Simulation summary

## W2Ta (P-3m1, no. 164)
PBE results
unit cell dimension a: 4.547 Å
cell parameter along the c axis: 2.794 Å
mass density: 18.21 g/cm^3
mean nearest-neighbour (NN) spacing: 2.779 Å
shortest interatomic distance: 2.772 Å

## Na6Sn2S7 (C2/c), Al substituting for Sn, 1 in 4
PBE results
unit cell dimension a: 9.288 Å
unit cell dimension b: 10.80 Å
cell parameter along the c axis: 15.37 Å
⟨d⟩ from the doped site to its 4 NNs: 2.257 Å
volume change per atom: -2.187 %

## Ta5NbC6 (P2/m, no. 10), phosphorus substituting for carbon (site 3 of 4), 8.33% P
PBEsol results
unit cell dimension a: 5.513 Å
unit cell dimension b: 3.178 Å
cell parameter along the c axis: 7.801 Å
⟨d⟩ from the doped site to its 6 NNs: 2.422 Å
volume change per atom: 3.876 %

## Sn3PtS6Se2 (P1)
PBE+D3(BJ) results
unit cell dimension a: 3.683 Å
unit cell dimension b: 6.373 Å
cell parameter along the c axis: 11.81 Å

## corundum-type In2O3 (R-3c)
PBEsol results
unit cell dimension a: 5.512 Å
cell parameter along the c axis: 14.54 Å
mass density: 7.231 g/cm^3
mean nearest-neighbour (NN) spacing: 2.131 Å
shortest interatomic distance: 2.131 Å
experimental value: a = 5.487, c = 14.51 Å (α, corundum), density 7.3115 g/cm³ (α, corundum)

## TiPdZn2 (P4/mmm)
PBEsol results
unit cell dimension a: 3.005 Å
cell parameter along the c axis: 6.349 Å
mass density: 8.258 g/cm^3
mean nearest-neighbour (NN) spacing: 2.622 Å
shortest interatomic distance: 2.591 Å

## Hf3CN2 (Fmmm)
PBE results
unit cell dimension a: 4.567 Å
unit cell dimension b: 4.568 Å
cell parameter along the c axis: 13.76 Å
mass density: 13.32 g/cm^3
mean nearest-neighbour (NN) spacing: 2.271 Å
average distance between Hf and its 6 nearest neighbours: 2.287 Å

## tetragonal WSi2, aluminum substituting for silicon, 1 in 18
PBE results
unit cell dimension a: 3.228 Å
cell parameter along the c axis: 7.906 Å
⟨d⟩ from the doped site to its 10 NNs: 2.653 Å
volume change per atom: 0.574 %